First-principles data

FeLa2LiO6 (R-3, rhombohedral), point defect Lu_La, doped with 25% lutetium
functional: DD-RSH-CAM
remark: not the ground state
calculated largest energy gap near the Fermi level: 1.855 eV
calculated E_gap (HOMO-LUMO): 1.855 eV
total spin moment ms of the cell: 6 μ_B
maximum local spin moment: 3.480 μ_B

Al8IrTi2 (P4/mmm, tetragonal)
functional: PBEsol+DMFT
max. long-lived d moment (PM state): 0.177 μ_B
max. instantaneous d moment: 1.660 μ_B
QP mass enhancement: 1.110

Al3Ca2 (Fdd2, orthorhombic), (100) facet, 12.7-Å-thick slab
functional: HSE06 hybrid DFT
remark: doubtful: it includes the strain energy of another functional's geometry
E_surf: 0.9 J/m^2

HgCdPdK2Cl8 (Cm, monoclinic)
functional: DFT (PBEsol)
remark: doubtful: the cell and its end members may not have kept one structure
formation energy referenced to the C2/m phases of K2PdHg2Cl8 and K2PdCd2Cl8: 3.530 meV atom⁻¹

TiSnS3Se (Pm), sheet, 1 layer
functional: HSE06+D3
remark: doubtful
EA: 5.3 eV

Zn2HgCd2Se5 (R3m, rhombohedral), (11-20) facet, 4.2-Å-thick slab
functional: HISS
EA: 3.5 eV

AlMoTaTi (P4mm, tetragonal), (110) facet, 4.6-Å-thick slab
functional: GAM
remark: doubtful: it includes the strain energy of another functional's geometry
E_surf: 2.8 J/m^2

BiCu4P10 (R3m, rhombohedral), point defect Sn_Bi, 1-in-4 replacement
functional: DFT (PBEsol)
average DOS within approximately ±0.4 eV of the Fermi level: 0.149 states/eV per atom